## Al-adatom (2 × 2) structure of the clean AlN(0001) surface, reaction Si2H6(g) → SiH3* + SiH3* (dissociative adsorption; SiH3 goes to the Al adatom and SiH3 to the Al rest atom) at an adatom and the nearest rest atom (bare Al and bare Al), 1.00 nm² cell
r2SCAN+rVV10 results
remark: the saddle may be that of another motion; so low a frequency is only rough
saddle-point imaginary-mode frequency (lower bound): 125 cm^-1

## Ge(100)-(2×1), with one H on each dimer atom, etch step (*Ge)GeH3 + *Ge-H → *Ge + *Ge + GeH4(g) (GeH4 leaving, with a neighbour's H; once the site has reacted with 2 H2), 1.28 nm² cell
r2SCAN+rVV10 results
remark: so low a frequency is only rough
lower-bound value of the transition structure's imaginary frequency: 86 cm^-1

## α-cristobalite SiO2(101) with a single-silanol density of 4.9 nm⁻², reaction O-WF5* + MeOH → O-WF4(OMe)* + HF (co-reactant's ligand exchange; following O-H* + WF6 → O-WF5* + HF; the grafted W is bonded to one O of the surface), 1.63 nm² cell
r2SCAN+rVV10 results
saddle-point imaginary-mode frequency (lower bound): 449 cm^-1

## Si0.5Ge0.5(100)-(2×1), with one Cl on each dimer atom, etch step H(g) → H (on the site's neighbour Si), with none of the surface's bonds parted (the first reaction of H• near the Si-Si back bond of (*Si)2SiCl2; once the site has reacted with 1 Cl2), near the site: one Si that starts bonded to Si at 2.33, Si at 2.35, Si at 2.35 and Ge at 2.41 Å, 1.22 nm² cell
r2SCAN+rVV10 results
remark: includes the strain of a crowded layer; one random arrangement of the alloy; the saddle may be that of another motion; so low a frequency is only rough
lower-bound value of the transition structure's imaginary frequency: 195 cm^-1